Simulation summary

r2SCAN+rVV10 predicts that Al2Co3Zr [P4/mmm, tetragonal] has an average DOS within approximately ±0.2 eV of the Fermi level of 0.494 states/eV per atom.
BEEF-vdW predicts that ReV [Pm-3m, cubic] has an average DOS within approximately ±0.2 eV of the Fermi level of 0.489 states/eV per atom, a mean Fermi speed of 5.078 10⁵ m/s, a direction-averaged Drude plasma frequency of 5.480 eV and a mean ρ0 × λ over crystal directions of 9.884 10⁻¹⁶ Ω m².
HSE06 predicts that GaSc2P [Cmcm, orthorhombic] (under biaxial strain of +1% in the (001) plane, other dimensions fixed) has an average DOS within approximately ±0.2 eV of the Fermi level of 0.373 states/eV per atom, an energy relative to the unstrained structure of 2.584 meV atom⁻¹ and an avg. in-plane stress (+ = tension) of 2.079 GPa.
HISS gives Mo2N [R-3m, rhombohedral] an average DOS within approximately ±0.2 eV of the Fermi level of 0.390 states/eV per atom and a mean Fermi speed of 4.913 10⁵ m/s.
HSE06 gives ZrGaSe [P4/nmm] an average DOS within approximately ±0.2 eV of the Fermi level of 0.365 states/eV per atom.
r²SCAN gives Al5AgTi4 [P4/mmm, tetragonal] an average DOS within approximately ±0.2 eV of the Fermi level of 0.650 states/eV per atom.
HISS predicts that Hf4NiZn [Cmmm] has an average DOS within approximately ±0.2 eV of the Fermi level of 0.300 states/eV per atom.
v2-sregTM predicts that In4NiCoCa2 [Amm2, orthorhombic] has an average DOS within approximately ±0.2 eV of the Fermi level of 0.673 states/eV per atom.
GGA-PBEsol predicts that Lu2IrNi3 [R-3m] has an average DOS within approximately ±0.2 eV of the Fermi level of 0.918 states/eV per atom.
SG4 predicts that Ag3Co2Ti3 [P-62m, hexagonal] (in the unit cell of Ti3Co2Cu3) has an average DOS within approximately ±0.2 eV of the Fermi level of 0.647 states/eV per atom.
TPSS gives Al2Y [P6/mmm, hexagonal] (under biaxial strain of +2% in the (0001) plane, other dimensions fixed) an average DOS within approximately ±0.2 eV of the Fermi level of 0.417 states/eV per atom, a mean Fermi speed of 5.716 10⁵ m/s and an avg. in-plane stress (+ = tension) of 3.846 GPa.
r²SCAN gives W3Rh5 [Amm2] (remark: doubtful: the average over energy may be far from the value at the Fermi level itself, and can even change the other way) an average DOS within approximately ±0.2 eV of the Fermi level of 0.788 states/eV per atom.
GGA-PBEsol predicts that HfRuFe4 [F-43m] has an average DOS within approximately ±0.2 eV of the Fermi level of 1.331 states/eV per atom, a near-EF spin polarization of -21.34 %, an isotropic shear modulus μ (Hill approximation) of 96.22 GPa, a modulus of elasticity (Hill average) of 243.9 GPa, an elastic stiffness coefficient c11 of 280.1 GPa and an elastic stiffness coefficient c12 of 122.1 GPa.
HSE06 gives Mg2ScSb [P4/mmm, tetragonal] an average DOS within approximately ±0.2 eV of the Fermi level of 0.545 states/eV per atom and a mean Fermi speed of 5.452 10⁵ m/s.
r²SCAN predicts that Cs2WOCl5 [I4mm] has an average DOS within approximately ±0.2 eV of the Fermi level of 0.495 states/eV per atom.
TM gives MnP-type PdSi ((001) biaxial strain, ε = -2%) an average DOS within approximately ±0.2 eV of the Fermi level of 0.301 states/eV per atom, an energy relative to the unstrained structure of 7.920 meV atom⁻¹ and an avg. in-plane stress (+ = tension) of -4.512 GPa.
r²SCAN predicts that beta1-AlCu3 [Fm-3m, cubic] ((111) biaxial strain, ε = -1%) has an average DOS within approximately ±0.2 eV of the Fermi level of 0.252 states/eV per atom, a mean Fermi speed of 12.24 10⁵ m/s, an energy relative to the unstrained structure of 2.714 meV atom⁻¹ and an avg. in-plane stress (+ = tension) of -3.675 GPa.
r²SCAN predicts that TaLaPO [P4/nmm, tetragonal] has an average DOS within approximately ±0.2 eV of the Fermi level of 0.383 states/eV per atom.
MS2 predicts that TiAuIn2 [P4/mmm] (-2.4% uniaxial strain along [001]) has an average DOS within approximately ±0.2 eV of the Fermi level of 0.520 states/eV per atom, a mean Fermi speed of 4.532 10⁵ m/s, an energy relative to the unstrained structure of 3.773 meV atom⁻¹ and a tension-positive uniaxial stress of -2.544 GPa.
GGA-PBEsol predicts that PbSi3CGe3 [Pmm2, orthorhombic] has an average DOS within approximately ±0.2 eV of the Fermi level of 0.026 states/eV per atom.
r2SCAN+SOC gives Ga2Ag2LaSr [P-3m1, trigonal] an average DOS within approximately ±0.2 eV of the Fermi level of 0.862 states/eV per atom.
HSE06 predicts that In4BAs5 [R3m] has an average DOS within approximately ±0.2 eV of the Fermi level of 0.030 states/eV per atom.
HSE06 predicts that AlPt2La2 [Immm, orthorhombic] (in the unit cell of La2Ni2Al) has an average DOS within approximately ±0.2 eV of the Fermi level of 0.454 states/eV per atom.
LDA (VWN) gives GeSeS [P2/m, monoclinic] an average DOS within approximately ±0.2 eV of the Fermi level of 0.156 states/eV per atom.